Calculated properties

We ran HSE06 on r2SCAN geometries on a Ga atom (bonded to 4 O; 3.86 Å from the defect) at interstitial H (charge -1; as H on metal; nearest metals In at 1.8 Å, In at 1.9 Å, In at 2.6 Å, Zn at 3.2 Å and In at 3.6 Å) in amorphous InGaZnO4 (cooled at 270 K/ps) (remark: such values missed their lab check; a learned potential made the glass; usually not the lowest form at this charge; the sign means little, as η is near 1) and found that its nuclear quadrupole coupling constant C_Q of ⁷¹Ga is -14.8 MHz.